Calculated properties

compound & symmetry & theory & computed band gap [eV] \\
\hline
C$_8$H$_9$NS & P-1, no. 2 & evGW0@r2SCAN & 4.73 \\